DFT results

- NiAu2CuIn2 in P3m1: RPA@r2SCAN (remark: doubtful: it includes the strain energy of another functional's geometry) formation energy -0.1 eV per atom
- C16H4Br4N4 in P-1, +3.6% biaxial strain in the (100) plane, other dimensions held: r2SCAN+D3(BJ) (remark: doubtful) electron effective mass 2.67 electron masses